Computed values

formula & symmetry & method & remark & magnetic moment [μB per atom] \\
\hline
Ag2SnTe2Se & Cmc21 & r2SCAN & - & 0.00 \\
tetragonal In$_{2}$GeS & I$\bar{4}$2d & HSEsol & - & 0.00 \\
hexagonal Zr$_{10}$Al$_{3}$Sb$_{3}$ & P$\bar{6}$2m & r²SCAN+rVV10 & - & 0.00 \\
rhombohedral Ca$_{3}$V$_{5}$O$_{12}$ & R$\bar{3}$c & r²SCAN+U & - & 0.35 \\
Hf2Ti3Si4 & P41212 & r2SCAN & - & 0.00 \\
orthorhombic BiCuPtS$_{3}$ & P2$_{1}$2$_{1}$2$_{1}$ & r2SCAN & - & 0.00 \\
triclinic Cu$_{16}$In$_{8}$Al$_{7}$AsSe$_{16}$S$_{16}$ & P1 & r²SCANh & - & 0.00 \\
monoclinic NdGaGe$_{2}$O$_{7}$ & P2$_{1}$/c & r²SCAN+rVV10 & 4f moments left out & 0.00 \\
KDyTe2 & R-3m & HSE06+D3 & 4f moments left out & 0.00 \\
monoclinic In$_{2}$Si$_{2}$O$_{7}$ & C2/m & r2SCAN & - & 0.00 \\
monoclinic TaSb$_{3}$O$_{8}$ & Pc & r²SCAN+rVV10 & - & 0.00 \\
orthorhombic SrInP & Pnma & r²SCANh & - & 0.00 \\
Cu7Au & Fm-3m & r2SCAN & - & 0.00 \\
CdGa$_{2}$O$_{4}$ spinel & - & HSE06 & - & 0.00 \\
NaSb & P21/c & r²SCAN+rVV10 & - & 0.00 \\
Mn3Co4Ga & I4/mmm & r2SCAN & - & 1.80 \\
KCu2VSe4 & Ama2 & r²SCAN+rVV10 & - & 0.00 \\
orthorhombic HfZr$_{2}$N$_{4}$ & Cmcm & r2SCAN & - & 0.00 \\
triclinic ordered GaSe$_{0.5}$S$_{2.5}$ & P1 & r²SCAN+rVV10 & - & 0.00 \\
tetragonal CuInSiS$_{4}$ & I$\bar{4}$ & r²SCAN+rVV10 & - & 0.00 \\
LaZr5N4 & C2/m & r2SCAN & - & 0.00 \\
imiterite (Ag2HgS2) & P21/c & r2SCAN & - & 0.00 \\
monoclinic CuAlOSe & P2$_{1}$/c & r2SCAN & - & 0.00 \\
tetragonal CeGa$_{2}$Al$_{2}$ & I4/mmm & r2SCAN & the magnetic order is undecided & 0.24 \\
tetragonal BaSrNiWO$_{6}$ & P4/nmm & r²SCAN+U & - & 0.00 \\
CsCuO2 & Cmcm & HSE06 & - & 0.00 \\
PdV47N24 & Cm & r2SCAN & - & 0.00 \\
tetragonal Zr$_{4}$PtGa & I422 & r2SCAN & - & 0.00 \\
triclinic CaBi$_{6}$O$_{4}$(PO$_{4}$)$_{4}$ & P$\bar{1}$ & HSE06 & - & 0.00 \\
Zn7Si9Sb16 & P-4 & r2SCAN & - & 0.00 \\
α′-Ag3In & Pm-3m & r2SCAN & - & 0.00 \\
monoclinic K$_{16}$Si$_{7}$CSe$_{8}$S$_{16}$ & Cm & r²SCAN+rVV10 & - & 0.00 \\